DFT results

monoclinic HfO$_{2}$, tin on the hafnium site paired with sulfur on the oxygen site (Sn$_{\mathrm{Hf}}$–S$_{\mathrm{O}}$), charge -1, spin 1/2, on the O site with 3 Hf at a mean 2.08 Å, about C1 symmetry, nucleus: O with 3 Hf at 2.07 to 2.12 Å, 5.01 Å from the atom with the most spin / DD-PBE0 on HSE06 geometries (remark: this charge is never the stable one; the sign means little, as η is near 1) / ¹⁷O C$_{Q}$: 1.29 MHz